gaseous NbF5(NHMe2)⁺, doublet, in loosely held pieces, cation of: (dimethylamine)pentafluoroniobium by ωB97X-D3(BJ) → Hirshfeld charge on the Nb atom 1.20 e, least positive Hirshfeld charge on one F atom -0.27 e, most positive Hirshfeld charge on one F atom -0.19 e, Hirshfeld spin population on the Nb atom 0.00, Hirshfeld spin population on each F atom 0.00
the reactant complex of the gas-phase abstraction SnCl2 + CH3 → SnCl + CH3Cl, doublet by r2SCAN-D4//ωB97X-D3(BJ) (remark: not checked against measurements) → enthalpy at 298 K relative to the separated reactants -88.5 kJ/mol
polar orthorhombic (Pca21) HfO2 with Gd on 12.5% of the cation sites and compensating vacancies on 3.12% of the O sites, (001) film at +2% biaxial strain, one quasi-random Hf28Gd4O62 cell, lowest unconstrained path found for polarization reversal in 32 formula units by r2SCAN+rVV10 (remark: not checked against measurements) → switching barrier 36.7 meV per formula unit
H-terminated Ge(100)-(2×1), one H per dimer atom, after substituting Br for 4.7 H per nm², reaction H(surface) + HBr(g) → Br(surface) + H2(g), simulation cell with a 1.28 nm² cross-section parallel to the surface by HSE06//r2SCAN+rVV10 (remark: r2SCAN+rVV10 missed its lab check on metals) → mean reaction energy (from zero up to this coverage) -0.61 eV, mean reaction energy (from 3.1 per nm² up to this coverage) -0.51 eV
WF$_6$ on unpassivated ZrN(100), adsorbed without dissociation, 0.73/nm² by r2SCAN+rVV10 → deformation energy of the surface 0.91 eV, deformation energy of the adsorbate 5.74 eV, interaction energy of the deformed adsorbate and surface -11.88 eV, nonlocal dispersion term of the adsorption energy -0.49 eV
aqueous [WF3(OH)3]²⁻, octahedral, triplet by ωB97M-V/SMD//B3LYP-D4 with 12 explicit outer waters → total intrinsic atomic orbital charge on the outer waters -0.54 e
amorphous In-Zn oxide (In:Zn = 2:1), O atom (bonded to 4 Zn; 2.84 Å from the defect) at an O vacancy holding one H (charge +1; as H on metal; the missing O was bonded to 3 In and 1 Zn; nearest metals In at 2.0 Å, Zn at 2.2 Å, In at 2.2 Å, In at 2.7 Å and Zn at 3.3 Å) by LAK on r2SCAN geometries (remark: such values missed their lab check; a learned potential made the glass) → quadrupole coupling C_Q of ¹⁷O 2.30 MHz
Si(110), with one F on each top Si atom, etch step (*Si)(*SiF)2SiF + H2O(g) → (*Si)(*SiF)2Si(OH) + HF(g) (H2O replacing F), 1.25 nm² cell by r2SCAN+rVV10 (remark: this method missed its lab check on barriers) → activation barrier (from the adsorbed state) 1.16 eV, transition-state energy (relative to the separated reactants) 0.73 eV, reverse barrier (from the adsorbed products) 0.41 eV
reaction Ni(tmeda)Cl* + AlH3Cl* → NiH(tmeda)Cl* + AlH2Cl* on Al-terminated NiAl(100), tmeda: tetramethylethylenediamine by rev-vdW-DF2 → Al-H distance in the transition state (breaking bond) 2.24 Å, Ni-H distance in the transition state (forming bond) 2.09 Å, magnitude of the transition state's imaginary frequency (rigid slab) 415 cm-1, zero-point correction to the forward barrier -0.05 eV
clean InP(110), N atom (in N2, which has no bond to the surface; bonded to N; one of 2 alike) of reacted N2O (split into N2 (with no bond to the surface) and O (on P)), adsorbed at a surface density of 0.68 × 10¹⁴ per cm² by r2SCAN ΔSCF on r2SCAN+rVV10 geometries (remark: its lab check passed, but had no case like this; other products may be lower; less sure, as electrons probably drifted into a level that the hole pulls down; a charge-transfer final state, so the main line may lie higher) → core-level N 1s binding energy (from the vacuum level of the adsorbate-free surface, calibrated to one measured line) 406.11 eV
β-Si$_3$N$_4$(0001) functionalized with NH$_2$ at 6.0/nm² and NH at 6.0/nm², band of the Mo-N stretch of N bonded to Mo and Si (mixed with the twist of NH2 bonded to two Si; Si-N stretch of N bonded to Mo and Si; one mode per cell) at the reacting site after the step N-H* + MoCl5 → N-MoCl4* + HCl, cell covering 1.5 square nanometres by r2SCAN+rVV10 (remark: such values missed their lab check in r2SCAN+rVV10; other bonds also changed, which the equation doesn't show; the product may have lower forms) → harmonic wavenumber 1091 cm-1
CO-precovered Rh(111) (7.6 CO per nm²) with adsorbed RhCl(PF3)2, periodic surface cell of 1.57 square nanometres by RPBE//rev-vdW-DF2 (remark: the same calculation in rev-vdW-DF2 missed its lab check on clean surfaces) → adsorption energy (negative if bound) 0.10 eV
baddeleyite (ZrO$_2$), (Cl$_{O}$ + Ta$_{Zr}$) complex, charge +1, spin 1/2, on the O site with 3 Zr at a mean 2.09 Å, about C1 symmetry, nucleus: Zr with 7 O at 2.04 to 2.25 Å, 3.34 Å from the atom with the most spin by HSE (remark: hardly checked against measurements for such a metal; the isotropic part is numerically unsure by about 3 MHz; the isotropic part lacks core polarization) → principal ⁹¹Zr hyperfine value (smallest in size) -12.5 MHz, principal ⁹¹Zr hyperfine value (middle in size) -14.0 MHz, principal ⁹¹Zr hyperfine value (largest in size) -14.3 MHz
the aqueous conversion of [Ti(C4H3O5)(OH)3]²⁻ (distorted octahedral, singlet, ligand bound by 1 alcohol O and 2 carboxyl O) to [Ti(C4H3O5)(OH)3(H2O)]²⁻ (octahedral, singlet, ligand bound by 1 alcohol O and 1 carboxyl O), balanced by liquid water; ligand, in any protonation state: L-malate by ωB97M-V/SMD//B3LYP-D4 with no outer waters (remark: not checked against measurements) → standard Gibbs energy change at 25 °C 18.4 kJ/mol
clean rutile TiO$_2$(110) surface, recoil ejection of Ti from the surface, Ti sitting 1.44 Å below the top atom, 5-fold coordinated to substrate O, one run after a 27.24 eV kick straight out along the normal, lateral cell area 1.15 nm², 0 K by r2SCAN molecular dynamics → force pulling the Ti back (at 47.13 fs) 3.66 eV/Å, force pulling the Ti back (at 57.1 fs) 2.16 eV/Å, force pulling the Ti back (at 70.62 fs) 1.18 eV/Å, force pulling the Ti back (at 85.46 fs) 0.71 eV/Å
single Ni adatom at a triangular-microfacet step edge (B step) on the (0001) face of Ru by transition-state theory on r2SCAN+rVV10 with PBEsol's prefactor (remark: this method missed its lab check on barriers; the program warned about an electronic state; the slab's magnetism may be an artefact) → rate per path of descending the step by a hop (25 °C) 390 s⁻¹, rate per path of descending the step by a hop (100 °C) 35000 s⁻¹, rate per path of descending the step by a hop (250 °C) 6.1e+06 s⁻¹, rate per path of descending the step by a hop (400 °C) 1e+08 s⁻¹
the gas-phase dissociative electron attachment e⁻ + La(NMe2)2(OH) → La(NMe2)(OH)⁻ + NMe2 by r2SCAN-D4//ωB97X-D3(BJ) (remark: not checked against measurements) → thermochemical threshold energy at 0 K 2.65 eV
individual O atom on the (110) surface of Cu by transition-state theory on RPBE with r2SCAN+rVV10's prefactor (remark: the same calculation in r2SCAN+rVV10 missed its lab check on barriers) → rate per path of hopping in the easiest direction (25 °C) 6.8e+08 s⁻¹, rate per path of hopping in the easiest direction (100 °C) 3.5e+09 s⁻¹, rate per path of hopping in the easiest direction (250 °C) 2.3e+10 s⁻¹, rate per path of hopping in the easiest direction (400 °C) 6.3e+10 s⁻¹
bulk solid phase of Y$_2$O$_3$ (Ia-3), etch reaction 1/2 Y2O3(s) + 3 HCl(g) + 2 THF(g) → YCl3(THF)2(g) + 1.5 H2O(g) by HSE06-D3(BJ)//r2SCAN+rVV10 (remark: only r2SCAN+rVV10 has a lab check's verdict) → overall reaction energy per atom removed -1.48 eV
O-enriched TiN(001)/monoclinic ZrO$_2$(010)/TiN(001) heterostructure (O excess of 5.5 nm⁻²), O atom (bonded to 1 Mg at 1.99 Å and 2 Zr at 2.00 to 2.05 Å; bonded to the added Mg; 4.2 Å into the monoclinic ZrO2(010) from the electrode's outer plane) at Mg on Zr's site (3.2 Å into the monoclinic ZrO2(010) from the electrode's outer plane) in a stack by PBEsol ΔSCF on r2SCAN geometries (remark: atoms' shifts narrowly missed their lab check; one small model of the interface; includes a wider rearrangement of the stack) → core-level O 1s binding-energy shift (relative to the same atom without the defect) -0.16 eV, initial-state part of the O 1s shift (relative to the same atom without the defect) -0.37 eV, final-state (screening) part of the O 1s shift (relative to the same atom without the defect) 0.21 eV
the aqueous oxidation of the Ge-Ge bond of Ge(OH)F2-GeH3 (a cluster model of germanium) by H2O2, 3 further explicit waters, etchant at 1 mol/L, multistep oxidation by ωB97M-V/C-PCM//B3LYP-D4 (remark: this method missed its lab check; the change with temperature is unreliable; B3LYP-D4 and ωB97M-V disagree, so the saddle may be misplaced; a lower path may exist; ωB97M-V's barriers for Ge and SiGe are far above those from measured etch rates) → log10 of the Eyring rate per bond in s⁻¹ (80 °C, 1 mol/L of etchant) -4.3
non-crystalline Ga-Zn oxide of metal composition Ga:Zn = 1:1, O atom (bonded to 2 Ga and 1 Zn; 3.78 Å from the defect) at interstitial H (charge -1; as a hydroxyl; nearest metals Zn at 2.4 Å, Zn at 2.4 Å, Zn at 2.6 Å, Zn at 2.7 Å and Zn at 3.2 Å) by LAK on r2SCAN geometries (remark: such values missed their lab check; a learned potential made the glass; metals trap two of the electrons; includes a lasting rearrangement of the glass) → quadrupole coupling C_Q of ¹⁷O 5.49 MHz
gas-phase abstraction Mo((CH3)3CN)2(N(CH3)2)2 + OH → Mo(CH3C(CH2)(CH3)N)((CH3)3CN)(N(CH3)2)2 + H2O by ωB97X-D3(BJ) (remark: a species has a lower, rearranged form) → Hirshfeld charge on the Mo in the first product 0.76 e
glassy Na$_2$Si$_2$O$_5$, reaction Si-O + HF → Si-F + H-O of one molecule with one Si-O bond, at one 1.58 Å bond picked for a low product, with the attacked Si bonded to 4 O, and the leaving O to 1 Si and 3 Na at angles of 98°, 104° and 114° to the bond by r2SCAN+rVV10 (remark: a learned potential made the glass; other bonds change too; the molecule splits at another bond first; the attacked bond doesn't fully break) → zero-point correction to the reaction energy (from the free gas and the empty glass) 0.10 eV
zincblende SiGe (F$\bar{4}$3m), (Sb$_{Si}$ + F$_{i}$) complex, an ordered alloy, charge 0, Cs symmetry, local vibrational mode: the 3rd highest of 5 found about its light atoms, in a phonon gap by r²SCAN (remark: its lab check passed, but had no case like this; the defect has a further local mode, which wasn't calculated) → isotope shift of the harmonic wavenumber (³⁰Si in place of ²⁸Si at a Si 1.84 Å from the defect's F) -1.0 cm-1
first transition state in the aqueous cleavage of the Ge-O bond of GeH3-OH by acid hydrolysis with H3O⁺, 3 further explicit waters, etchant at 1 mol/L, associative path; at this point: Ge-O forms and H transfer by B3LYP-D4/C-PCM → Ge-O distance (bond to the leaving group) 1.930 Å, magnitude of the imaginary frequency 300 cm-1, Ge-O distance (forming bond) 2.532 Å, angle between the forming bond and the bond to the leaving group 179 degrees
Al$_3$Cu$_2$ (P$\bar{3}$m1), N at a vacancy of Cu near Cu on Al's site, one Al(2d) atom replaced by LAK + defect scattering theory (remark: not checked against measurements) → residual resistivity in the dilute limit (averaged over directions) 39.0 μΩ cm per at.%
rutile GeO$_2$, Mo$_{Ge}$, charge 0, spin 1, about D2h symmetry, nucleus: O with 2 Ge at 1.87 Å and 1 Mo at 1.97 Å, 1.97 Å from the atom with the most spin, mean of 2 alike by r2SCAN on HSE06 geometries (remark: in a test radical the isotropic part was over 25% off the all-electron value) → isotropic ¹⁷O hyperfine coupling a 2.83 MHz, axial ¹⁷O hyperfine coupling b (A∥ = a + 2b) 1.61 MHz
aqueous-phase reaction of HF with SiF$_3$-SiH(SiH$_3$)$_2$ (Si cluster model) that breaks the Si-Si bond, 3 extra explicit H2O, [etchant] = 1 M, associative alternative to the lowest pathway found by PBE0-D3(BJ)/SMD//B3LYP-D4 (remark: this method missed its lab check) → Gibbs energy barrier at 25 °C (largest rise from the reactants or any minimum reached first) 91.1 kJ/mol
non-crystalline Ga-Zn oxide of metal composition Ga:Zn = 2:1, Ga atom (with a share of the trapped electrons; neighbours O at 1.90, 1.90 and 1.92 Å; nearest metal Ga at 2.46 Å; 3.9 Å from the defect) at an O vacancy holding one H (charge -1; as H on metal; the missing O was bonded to 2 Ga and 1 Zn; nearest metals Ga at 1.6 Å, Zn at 1.8 Å, Ga at 3.1 Å, Zn at 3.4 Å and Ga at 3.5 Å) by HSE06 on r2SCAN geometries (remark: such values missed their lab check; a learned potential made the glass; metals trap two of the electrons) → quadrupole coupling C_Q of ⁷¹Ga 19.2 MHz, field-gradient asymmetry η 0.80
clean m-HfO$_2$(001), C atom (bonded to 2 H, C and Ga; one of 2 alike) of intact adsorbed GaEt3, adsorbed at a surface density of 0.95 × 10¹⁴ per cm² by r2SCAN ΔSCF on r2SCAN+rVV10 geometries (remark: its lab check passed, but had no case like this; the surface is metastable, as it has a lower form) → core-level C 1s binding energy (from the vacuum level of the adsorbate-free surface, calibrated to one measured line) 288.89 eV
the aqueous conversion of [Cu(C4H4O5)(H2O)3]⁻ (roughly seesaw, singlet, ligand bound by 1 carboxyl O, protonated at alcohol O) to [Cu(C4H4O5)(H2O)]⁻ (T-shaped, singlet, ligand bound by 1 alcohol OH and 1 carboxyl O, protonated at coordinated alcohol O), balanced by liquid water; ligand, in any protonation state: L-malate by r2SCAN-D4/SMD//B3LYP-D4 with no outer waters (remark: not checked against measurements) → standard Gibbs energy change at 25 °C -4.7 kJ/mol